Simulation summary

[MACE-MPA-0+D3(BJ) (machine-learned potential)] orthorhombic Bi₄Pt₄Zr₂Hf [Aem2, #39]: formation enthalpy = -0.6 eV/atom
[r2SCAN meta-GGA] orthorhombic Pd₃CuIr₄ [Fmm2, #42], keeping the Ir₄CuNi₃ lattice: mean nearest-neighbour distance = 2.582 Å, mean distance between the palladium site and the 12 closest atoms = 2.623 Å
[PET-OMat-S (machine-learned potential)] orthorhombic Co₃PdB₂ [Fmm2, #42]: formation enthalpy = -0.1 eV/atom
[HSE06+D3(BJ)] orthorhombic Ti₂H₃Br₃ [Amm2, #38]: near-Fermi-level density of states (DOS, window half-width ≈ 0.2 eV) = 0.098 states/eV per atom, spin polarisation near the Fermi level = 23.92 %, highest spin moment of any atom = 0.151 μB
[r2SCAN meta-GGA] monoclinic RhCo₂Nb₃ [Cm, #8]: average volume per atom = 15 Å³/atom
[HSE06 hybrid DFT] tetragonal Ti₃Sr₂BaO₉ [P4/mmm, #123], under biaxial strain of +3% in the (100) plane: calculated Eg = 3.1 eV
[MACE-MPA-0 (machine-learned potential)] hexagonal Co₃Pd [P-6m2, #187]: stiffness matrix element C44 = 70.49 GPa, Hill-averaged Poisson ratio = 0.302, longitudinal sound speed in the polycrystalline material = 5.634 km s⁻¹, isotropic aggregate VS = 3.000 km s⁻¹, θD^el = 433.5 K
[DFT (PBEsol)] rhombohedral V₂Hf₃C₄N [R3m, #160]: near-Fermi-level density of states (DOS, window half-width ≈ 0.2 eV) = 0.315 states/eV per atom
[DFT (PBEsol)] tetragonal InCd₂KS₄ [I-42m, #121]: bulk elastic modulus = 35 GPa
[BLYP+D3] KClF6 [R-3m]: formation enthalpy = -1.6 eV/atom
[r2SCAN meta-GGA] rhombohedral SrBaPBr [R3m, #160]: electron band mass = 0.48 m_0
[HSE06 hybrid DFT] rhombohedral AlLaS₃ [R-3c, #167], -1.5% [1-100] uniaxial strain (remark: doubtful: the cells may differ in a second way, such as a distortion that only some of them made, so their differences needn't come from the stated change): calculated direct band gap = 2.179 eV
[SCAN] rhombohedral Al₃Ga₄SbAs₆ [R3m, #160] (remark: doubtful: it includes the strain energy of another functional's geometry): formation enthalpy = -0.4 eV/atom
[HSE06 hybrid DFT] Rb2SnH5F [I4mm], +1.5% uniaxial strain along [100]: lowest photon energy hν with α ≥ 10 μm⁻¹ = 5.567 eV, R(589 nm) = 6.109 %, optical constant n at 589 nm = 1.657, absorption index k at 589 nm = 0.000, optical constant n at 193 nm = 2.117, absorption index k at 193 nm = 0.427
[HSE06 hybrid DFT] rhombohedral AlZn₃ScO₆ [R3m, #160], under an applied pressure of 3 GPa: calculated Eg = 3.9 eV
[HSE06 hybrid DFT] rhombohedral ZnCuPdLa [R3m, #160], (0001) in-plane biaxial strain of -1.5%, no out-of-plane cell relaxation: near-Fermi-level density of states (DOS, window half-width ≈ 0.2 eV) = 0.465 states/eV per atom, average Fermi velocity = 5.978 10⁵ m/s, energy relative to the unstrained structure = 5.696 meV per atom, mean in-plane stress σ∥ (positive = tensile) = -2.995 GPa
[rev-vdW-DF2] monoclinic SnZr₂SSe₅ [Cm, #8], under biaxial strain of +0.8% in the (001) plane: average volume per atom = 26 Å³/atom
[PBEsol+DMFT] tetragonal In₂AlMnCa [P4/mmm, #123] (remark: not the ground state): maximum long-time d-shell magnetic moment in the paramagnetic phase = 1.045 μB, largest instantaneous d-shell magnetic moment = 2.208 μB, quasiparticle mass enhancement = 1.740
[MACE-MPA-0 (machine-learned potential)] monoclinic Mn₂Pt₃Fe₂ [C2/m, #12] (remark: not the ground state): Hill shear modulus = 69.82 GPa, polycrystalline Young's modulus (Hill) = 183.8 GPa, Hill-averaged Poisson ratio = 0.316, longitudinal sound speed in the polycrystalline material = 4.388 km s⁻¹, isotropic aggregate VS = 2.277 km s⁻¹, θD^el = 313.2 K
[HSE06 hybrid DFT] WMoIrRh [Pmmm]: average volume per atom = 14 Å³/atom
[r2SCAN meta-GGA] trigonal Cd₅Pb₃S₈ [P3m1, #156] (remark: doubtful): electron band mass = 0.93 m_0
[r2SCANh] monoclinic InKP₂S₇ [C2, #5], under an applied pressure of 1 GPa: calculated direct band gap = 3.201 eV
[rVV10] NdHI2 [R3m], on the lattice of LaHI2: harmonic mean of the directional hole effective masses = 3.743 m_0, highest spin moment of any atom = 2.907 μB
[sX-LDA] As2S3 [P-1], +0.5% uniaxial strain along [010]: calculated direct band gap = 2.635 eV [measured: unstrained As2S3 (phase not stated): smallest direct gap 2.9 eV (single crystal, 10 K, strong direct-transition edge, optical absorption)]